DFT results

Crystal, Space group, Functional, Remark, Result
Cs2Ga18Se19, "P-6, No. 174", r²SCAN+rVV10, -, magnetic moment 0.00 μB/atom
CaTl5PbH, "P4/nmm, No. 129", r²SCAN+rVV10, -, magnetic moment 0.00 μB/atom
CsClF2, R-3m, HSE06, -, atomic volume 23.2 Å³/atom
RaBe2Cl6, "P-1, No. 2", r²SCAN+rVV10, -, crystallographic density D_x 3.67 g/cm3; ΔE vs. competing phases 21 meV per atom; E_coh per atom 4.04 eV per atom
TlInCl2, C2/m, vdW-DF-cx, -, magnetic moment 0.00 μB/atom
NaYTiO4, "Pnma, No. 62", r2SCAN, without LO-TO splitting, ω_max(Γ) 684 cm^-1
Mo2S, P4/nmm, r²SCAN+rVV10, -, atomic volume 16.2 Å³/atom
Ni3MnO4, "I4/mmm, No. 139", r²SCAN+U, -, atomic volume 9.6 Å³/atom